DFT results

## gaseous TaF4(OSiMe3)
PBE0-D3(BJ) results
dipole moment: 4.69 D
HOMO energy: -9.08 eV
calculated HOMO-LUMO gap: 7.60 eV
zero-point energy: 326.2 kJ/mol
standard entropy at 298 K: 538 J/(mol K)
harmonic wavenumber of the strongest infrared band: 1008 cm-1

## neutral Sc atom interacting with a neutral Pt atom in vacuum, lowest electronic state found, positive if the Pt end is positive
scalar-relativistic r²SCAN results
dipole moment (0.3 Å apart): -0.05 D
dipole moment (0.35 Å apart): 0.37 D
dipole moment (0.4 Å apart): 0.85 D
dipole moment (0.45 Å apart): -2.31 D
dipole moment (0.5 Å apart): -1.99 D
dipole moment (0.6 Å apart): -1.67 D

## an isolated pair of neutral Cd and Tl atoms, lowest electronic state found, positive if the Tl end is positive
scalar-relativistic r²SCAN results
dipole moment (0.4 Å apart): 1.11 D
dipole moment (0.45 Å apart): -0.52 D
dipole moment (0.5 Å apart): -0.78 D
dipole moment (0.6 Å apart): 1.02 D
dipole moment (0.7 Å apart): 0.40 D
dipole moment (0.8 Å apart): 0.12 D

## gaseous SiH3(NSi2H6), NSi2H6: disilylamido
PBE0-D3(BJ) results
dipole moment: 0.00 D
HOMO energy: -7.68 eV
calculated HOMO-LUMO gap: 7.14 eV
zero-point energy: 214.9 kJ/mol
standard entropy at 298 K: 361 J/(mol K)
harmonic wavenumber of the strongest infrared band: 938 cm-1

## gaseous SiCl(NH2)3
PBE0-D3(BJ) results
dipole moment: 2.43 D
HOMO energy: -7.21 eV
calculated HOMO-LUMO gap: 6.79 eV
zero-point energy: 214.4 kJ/mol
standard entropy at 298 K: 355 J/(mol K)
harmonic wavenumber of the strongest infrared band: 1570 cm-1

## gaseous LaCl2(NHtBu)
PBE0-D3(BJ) results
dipole moment: 4.22 D
HOMO energy: -7.02 eV
calculated HOMO-LUMO gap: 5.09 eV
zero-point energy: 363.3 kJ/mol
standard entropy at 298 K: 478 J/(mol K)
harmonic wavenumber of the strongest infrared band: 1248 cm-1

## an isolated pair of neutral Zr and Re atoms, lowest electronic state found, positive if the Re end is positive
scalar-relativistic r²SCAN results
dipole moment (1.4 Å apart): -3.79 D
dipole moment (1.5 Å apart): -3.77 D
dipole moment (1.6 Å apart): -3.74 D
dipole moment (1.8 Å apart): -3.79 D
dipole moment (2 Å apart): -3.43 D

## gaseous W(CO)5(CNMe), CNMe: methyl isocyanide
PBE0-D3(BJ) results
dipole moment: 6.25 D
HOMO energy: -6.42 eV
calculated HOMO-LUMO gap: 5.02 eV
zero-point energy: 234.5 kJ/mol
standard entropy at 298 K: 533 J/(mol K)
harmonic wavenumber of the strongest infrared band: 2067 cm-1

## gaseous CH2ClI, name: chloroiodomethane
ωB97M-V without VV10//ωB97X-D3(BJ) results
dipole moment: 1.39 D

## gaseous SnF2(OH), name: difluoro(hydroxo)tin
ωB97M-V without VV10//ωB97X-D3(BJ) results
dipole moment: 3.31 D

## gaseous RhS, name: rhodium monosulfide
ωB97M-V without VV10//ωB97X-D3(BJ) results
dipole moment: 3.79 D

## gaseous RuF(CO)2, name: dicarbonylfluororuthenium
ωB97M-V without VV10//ωB97X-D3(BJ) results
dipole moment: 1.97 D